Computed values

beta-gallium oxide, N_O-V_Ga associate, on the Ga site with 4 O neighbours at a mean 1.84 Å and the O site with 3 Ga neighbours at a mean 1.87 Å, net spin 0 μB at charge -2 and 1 μB at charge -3 | DD-r2SCAN (remark: one charge is never the lowest (negative U); a lower electronic state was found; the pair isn't bound at some charges; such values missed their lab check) | vertical excitation energy from the defect level to the CBM, initial charge state -3: 4.40 eV